DFT results

Task: estimate the r2SCAN+rVV10 result for PhSH adsorbed on α-cristobalite SiO2(101) with 4.9 single silanols per nm² (coverage 0.61 per nm², intact).
Answer: deformation energy of the substrate 0.14 eV, ΔE$_{def}$ of the adsorbate 0.01 eV, interaction energy of adsorbate and substrate frozen in their adsorbed geometries -0.87 eV and dispersion component of the adsorption energy from the nonlocal correlation functional -0.32 eV

Q: What does r2SCAN+rVV10 give for ZrCl$_4$ on Si(111) terminated by one H atom per surface Si atom (molecular adsorption, coverage 0.87 nm⁻²)?
A: The deformation energy of the substrate is 0.01 eV, the ΔE$_{def}$ of the adsorbate is 0.05 eV, the interaction energy of adsorbate and substrate frozen in their adsorbed geometries is -0.42 eV, the dispersion component of the adsorption energy from the nonlocal correlation functional is -0.29 eV, the change in zero-point energy upon adsorption is 0.01 eV and the ω$_{max}$ of the adsorbate (harmonic) is 415 cm⁻¹.

Q: What does r2SCAN+rVV10 give for COS/a-HfO$_2$ with 6.7 surface OH groups per nm² (molecular adsorption, coverage 0.84 nm⁻²) (remark: one small patch, and a learned potential made the glass)?
A: The deformation energy of the substrate is 0.01 eV, the ΔE$_{def}$ of the adsorbate is 0.00 eV, the interaction energy of adsorbate and substrate frozen in their adsorbed geometries is -0.54 eV, the dispersion component of the adsorption energy from the nonlocal correlation functional is -0.29 eV, the change in zero-point energy upon adsorption is 0.01 eV and the ω$_{max}$ of the adsorbate (harmonic) is 2096 cm⁻¹.

Q: What does r2SCAN+rVV10 give for CoCp(CO)2 adsorbed on fluorinated α-Al2O3(0001), with 15.3 bridging F per nm² (molecular adsorption, coverage 0.73 nm⁻²)?
A: The deformation energy of the substrate is 0.01 eV, the ΔE$_{def}$ of the adsorbate is 0.00 eV, the interaction energy of adsorbate and substrate frozen in their adsorbed geometries is -0.49 eV and the dispersion component of the adsorption energy from the nonlocal correlation functional is -0.36 eV.